Simulation summary

harmonic transition-state theory on optB88-vdW//rev-vdW-DF2 predicts that cyclo[C(CH₂CH₂)CH(O)CHCHCHCH](ads) + O(ads) → cyclo[C(CH₂CH)CH(O)CHCHCHCH](ads) + OH(ads) on Ru(101̄1) (remark: the same calculation in rev-vdW-DF2 missed its lab check on barriers) has a log10 k_fwd (s⁻¹ per site, unit coverages) at 200 °C of 0.2, a log10 k_fwd (s⁻¹ per site, unit coverages) at 300 °C of 2.5, a log10 k_fwd (s⁻¹ per site, unit coverages) at 400 °C of 4.1 and a base-10 logarithm of the per-site reverse rate constant in s⁻¹ at 300 °C and unit coverages of 4.2. harmonic transition-state theory on r2SCAN+rVV10//rev-vdW-DF2 gives dissociation of adsorbed cyclo[C(CHCH₃)CHCHCHCHCH] into cyclo[C(CHCH₂)CHCHCHCHCH]* and H* on Mo(321) (remark: the same calculation in rev-vdW-DF2 missed its lab check on barriers) a log10(k_1/s⁻¹), forward step, T = 200 °C of 10.3, a log10(k_1/s⁻¹), forward step, T = 300 °C of 10.7, a log10(k_1/s⁻¹), forward step, T = 400 °C of 11.0 and a base-10 logarithm of the per-site reverse rate constant in s⁻¹ at 300 °C and unit coverages of 4.9.